At the r2SCAN, harmonic level, LiMgHg2 (space group P4/mmm) shows a min. optical phonon freq. at Γ (DFT-r2SCAN, neg. if imag.) of 49 1/cm, a highest optical phonon frequency at the Gamma point calculated with r2SCAN without LO/TO splitting of 280 1/cm, a lowest cell-doubling phonon frequency (r2SCAN, negative if imaginary) of 30 1/cm, a phonon ω_min (r2SCAN, negative if imaginary, else 0) of 0 1/cm, a maximum phonon energy ħω_max (r²SCAN) of 303 1/cm and a ⟨ωph⟩ (r2SCAN) of 143 1/cm.